DFT results

r2SCAN run on BeZn3Te4 in P-43m, +3% biaxial strain in the (001) plane finished: static dielectric constant = 10.4